Simulation summary

SnPbTe2 [P4/mmm] by HSEsol (remark: doubtful: it includes the strain energy of another functional's geometry) → mixing enthalpy with respect to Fm-3m SnTe and Fm-3m PbTe 5.114 meV per atom